r²SCAN run on CaCuF6 in R-3m finished: volume = 11 Å³/atom
r²SCAN run on YFeRhSi₂ in No. 119 finished: calculated band gap = 0.0 eV